Computed values

Formula  Symmetry  Case  Theory  Remark  Result  experiment
Ca$_2$Pd$_3$AuSi$_4$  P$\bar{4}$m2  In$_\text{Au}$, 1 out of 4  WC  doubtful: it includes the strain energy of another functional's geometry  substitutional energy 0.95 eV  -
RbNaPtAs$_2$  C2/c  neutral V$_\text{Na}$, 30-atom supercell  PBEsol  -  theoretical width of the largest electronic gap close to E$_F$ 0.528 eV; theoretical E$_{gap}$ (HOMO-LUMO) 0.000 eV  -
(001) ordered Ge$_{0.5}$Si$_{0.5}$O$_2$ surface  P$\bar{4}$2$_1$m  film thickness 11.2 Å  LDA  -  EA 5.64 eV  -
Cu3AsS4  I-42m  Ir substituting for As, 1 in 4  SevenNet-0 (machine-learned potential)  -  substitutional energy -0.25 eV  -
TaNb4Ga3  I4/mcm  (101) surface, 9.1 Å film  PBEsol  -  WF 4.21 eV  -
La$_2$PtAl$_3$  R$\bar{3}$m  neutral N$_\text{i}$, 24-atom supercell, elemental reference states  r2SCAN  -  energy of formation -0.89 eV  -
(110) Ta$_4$Ru$_5$Zn surface  P4/mmm  film thickness 6.7 Å  r2SCAN  doubtful  density of states within about 0.2 eV of the Fermi energy 0.695 states/eV per atom  -
TaBi6O12  R-3  neutral He interstitial, 38-atom cell, from the pure elements  PET-OMat-S (machine-learned potential)  doubtful: the cells may differ in a second way, such as a distortion that only some of them made, so their differences needn't come from the stated change  energy of formation 0.55 eV  -
Hf$_2$Au$_2$In  P4$_2$/mnm  -  r²SCAN+rVV10  -  density of states within about 0.4 eV of the Fermi energy 0.512 states/eV per atom  -
Ga$_3$Se$_2$S  P3m1  P$_\text{S}$ (site 2 of 2), 1 out of 6  LDA  doubtful  net spin magnetic moment per cell 0.122 μ_B; largest single-site spin moment (m$_{max}$) 0.045 μ_B  -
Sr$_3$Ti$_2$AlO$_9$  P$\bar{3}$m1  neutral V$_\text{O}$ (next to 1 Al and 1 Ti), 45-atom supercell  r2SCAN  -  density of states within about 0.4 eV of the Fermi energy 0.261 states/eV per atom  -
(10$\bar{1}$0) Y$_3$Rh$_2$NiIn$_3$ surface  P$\bar{6}$2m  film thickness 6.4 Å  r2SCAN  -  surface energy σ 1.42 J/m^2  -
(101) YAg$_8$ surface  I4/mmm  film thickness 7.6 Å  PBEsol  -  surface energy σ 1.08 J/m^2  -
V$_3$BC  Cmcm  -  PBEsol  -  bulk modulus B$_0$ 273 GPa  -
Sn6GeSi5  P3m1  neutral F interstitial, 36-atom cell  r2SCAN  -  largest displacement magnitude among host-lattice atoms 0.086 angstrom  -
YbB$_6$  Pm$\bar{3}$m  -  HSE06  4f levels left out  theoretical band gap E$_g$ 0.19 eV  band gap 0.3 eV (approximate, between B 2p valence and Yb 5d conduction states)